Computed values

trigonal InB2N3 [P3m1, no. 156] was studied in DFT-HSE06, where its me* equals 0.60 m₀.
Within PBEsol+D3, tetragonal Al4P2AsSb [I-4, no. 82] (remark: doubtful) is found to have a me* of 0.26 m₀.
tetragonal LiZn2GaSe4 (lithium zinc gallium selenide) [I-42m, no. 121] was studied in DFT-r2SCAN, where its me* equals 0.18 m₀.
Within DFT (LDA), monoclinic Sr2Mg3AsP7 [Cm, no. 8] is found to have a me* of 0.41 m₀.
monoclinic W3Te5Se [Cm, no. 8] was studied in rVV10 (remark: doubtful), where its me* equals 0.73 m₀.
monoclinic NaAlS2 (sodium aluminum sulfide) [C2, no. 5] was studied in DFT-PBEsol, where its me* equals 0.43 m₀.
Within r2SCAN+rVV10, trigonal Mg3Mn2HgTe6 (magnesium manganese mercury telluride) [P3m1, no. 156] (remark: not the ground state) is found to have a me* of 0.17 m₀.
Within HISS, tetragonal CuAuHgSiSe4 [I-4, no. 82] is found to have a me* of 0.11 m₀.